Simulation summary

r²SCAN predicts that Na2PdSe2(100) (space group Cmc21) (3.7 Å film) has an ionization potential of 4.20 eV.
r²SCAN gives Bi substituting for Si in Ca2GeSiN4 (space group I-4) (1 in 4) (remark: doubtful) a substitutional energy of 6.98 eV.
optB88-vdW gives Ga_Hg (site 3 of 4) in CdHg2Te3 (space group Pm) (1 in 8) (remark: doubtful: it includes the strain energy of another functional's geometry) a substitutional energy of -0.15 eV.
r²SCAN predicts that Ca5Cu2In (space group Fmmm) has a DOS within ~0.4 eV of EF of 0.618 states/eV per atom.